* monoclinic Ca₆Zn₂O (P2₁/c, monoclinic): DFT (r2SCAN) worst-axis ρ_0λ 34.3 ×10⁻¹⁶ Ω m², current spin polarization 10 %
* Ti6CuSe2 (P-62m): DFT (r2SCAN) worst-axis ρ_0λ 72.7 ×10⁻¹⁶ Ω m²
* monoclinic Hf₃TaSb (C2/m, monoclinic): DFT (r2SCAN) worst-axis ρ_0λ 48.1 ×10⁻¹⁶ Ω m²
* Ni9Cu2Zn (P4/mmm): DFT (r2SCAN) worst-axis ρ_0λ 7.94 ×10⁻¹⁶ Ω m², current spin polarization 39 %
* trigonal Rh₂PtZn₃ (P-3m1, trigonal): DFT (r2SCAN) worst-axis ρ_0λ 12.9 ×10⁻¹⁶ Ω m²
* hexagonal SrLa₅Al₃ (P6₃/mcm, hexagonal): DFT (r2SCAN) worst-axis ρ_0λ 40.9 ×10⁻¹⁶ Ω m²
* hexagonal Cs₅PtAs₂ (P6₃/mmc, hexagonal): r2SCAN+rVV10 worst-axis ρ_0λ 177 ×10⁻¹⁶ Ω m², current spin polarization -99 %
* monoclinic Nb₆RuIr₅ (C2/m, monoclinic): DFT (r2SCAN) worst-axis ρ_0λ 7.17 ×10⁻¹⁶ Ω m²
* Fe12GaSi3 (R-3m): DFT (r2SCAN) worst-axis ρ_0λ 11.1 ×10⁻¹⁶ Ω m², current spin polarization 73 %
* tetragonal V₂Te (P4/nmm, tetragonal): r2SCAN+rVV10 worst-axis ρ_0λ 255 ×10⁻¹⁶ Ω m²
* orthorhombic Mg₆Ag₅Au (Cmmm, orthorhombic): DFT (r2SCAN) worst-axis ρ_0λ 10.8 ×10⁻¹⁶ Ω m²
* hexagonal Zr₅In₃S (P6₃/mcm, hexagonal): DFT (r2SCAN) worst-axis ρ_0λ 39.6 ×10⁻¹⁶ Ω m²
* monoclinic Ca₃Pt₇Si₄ (C2/m, monoclinic): DFT (r2SCAN) worst-axis ρ_0λ 29.4 ×10⁻¹⁶ Ω m²
* rhombohedral RhZr₃S₆ (R-3, rhombohedral): DFT (r2SCAN) worst-axis ρ_0λ 82.6 ×10⁻¹⁶ Ω m²
* monoclinic Ca₈CuGa₂ (C2/m, monoclinic): DFT (r2SCAN) worst-axis ρ_0λ 57.9 ×10⁻¹⁶ Ω m²
* tetragonal La₅PdSe₄ (I4/mmm, tetragonal): r2SCAN+rVV10 worst-axis ρ_0λ 56.3 ×10⁻¹⁶ Ω m²
* trigonal Ti₃TaIn₂ (P-3m1, trigonal): DFT (r2SCAN) worst-axis ρ_0λ 28.7 ×10⁻¹⁶ Ω m²
* tetragonal YCoNiGa₂ (I-4m2, tetragonal): DFT (r2SCAN) worst-axis ρ_0λ 14.6 ×10⁻¹⁶ Ω m²
* orthorhombic Fe₅Ir (Cmmm, orthorhombic): DFT (r2SCAN) worst-axis ρ_0λ 16.7 ×10⁻¹⁶ Ω m², current spin polarization 38 %
* monoclinic La₃RhNTe (P2₁/m, monoclinic): r2SCAN+rVV10 worst-axis ρ_0λ 75.8 ×10⁻¹⁶ Ω m²
* Ni2VGa (I4/mmm): DFT (r2SCAN) worst-axis ρ_0λ 21.9 ×10⁻¹⁶ Ω m²
* monoclinic Ba₃RhGa₃ (C2/m, monoclinic): DFT (r2SCAN) worst-axis ρ_0λ 89.8 ×10⁻¹⁶ Ω m²
* YGa3 (R-3m): DFT (r2SCAN) worst-axis ρ_0λ 25.6 ×10⁻¹⁶ Ω m²
* tetragonal LaVON (P4/nmm, tetragonal): DFT (r2SCAN) worst-axis ρ_0λ 222 ×10⁻¹⁶ Ω m²